Calculated properties

3C-carborundum (space group F$\bar{4}$3m, No. 216), point defect Cu$_{Si}$, 1 of 27 replaced / r2SCAN+D3(BJ) (remark: doubtful) / M$_{tot}$ per cell 1.074 μ_B / maximum site-projected spin moment 0.211 μ_B
Cr$_{2}$Tl$_{2}$BaO$_{8}$ (space group R$\bar{3}$m, No. 166), neutral point defect Tl$_{Cr}$, 26-site supercell / MGGAC (remark: doubtful) / M$_{tot}$ per cell 0.125 μ_B / maximum site-projected spin moment 0.039 μ_B
double perovskite ZrLa$_{2}$MgO$_{6}$, point defect Ba$_{La}$, 1 of 8 replaced / r2SCAN / M$_{tot}$ per cell 1 μ_B / maximum site-projected spin moment 0.256 μ_B
M'-yttrium orthotantalate, point defect In$_{Ta}$, 1 of 4 replaced / WC / M$_{tot}$ per cell 2 μ_B / maximum site-projected spin moment 0.573 μ_B
Co$_{5}$Fe$_{3}$ (space group R$\bar{3}$m, No. 166), point defect Ga$_{Co}$ (next to 8 Co), 1 of 20 replaced / BEEF-vdW (remark: doubtful) / M$_{tot}$ per cell 65.02 μ_B
Al4N3P (space group Pm), Si substituting for N (site 2 of 3), 1 in 12 / LAK / M$_{tot}$ per cell 1 μ_B / maximum site-projected spin moment 0.216 μ_B
γ-cupric molybdate (space group P$\bar{1}$, No. 2), point defect N$_{O}$ (site 6 of 12), 1 of 24 replaced / r2SCAN / M$_{tot}$ per cell 5 μ_B / maximum site-projected spin moment 0.689 μ_B
scrutinyite (plumbic oxide), point defect Co$_{Pb}$, 1 of 8 replaced / PBEsol (remark: doubtful: the moment doesn't fit the electron count, so bands are partly filled on this k-mesh) / M$_{tot}$ per cell 1.194 μ_B / maximum site-projected spin moment 0.754 μ_B
ZnTe (space group F-43m), Zr substituting for Zn, 1 in 16 / LDA (remark: doubtful: the moment doesn't fit the electron count, so bands are partly filled on this k-mesh) / M$_{tot}$ per cell 1.746 μ_B / maximum site-projected spin moment 0.913 μ_B
KCdSbCl6 (space group P312), neutral Sb interstitial, 27-atom cell / r2SCAN / M$_{tot}$ per cell 1 μ_B / maximum site-projected spin moment 0.254 μ_B
cinnabar-type cadmium(II) telluride, point defect W$_{Cd}$, 1 of 12 replaced / PBEsol (remark: doubtful: the moment doesn't fit the electron count, so bands are partly filled on this k-mesh) / M$_{tot}$ per cell 2.111 μ_B / maximum site-projected spin moment 1.383 μ_B
AuRbC$_{2}$ (space group P4/mmm, No. 123), neutral point defect Cu$_{i}$, 32-site supercell / PBEsol (remark: doubtful) / M$_{tot}$ per cell 0.111 μ_B / maximum site-projected spin moment 0.002 μ_B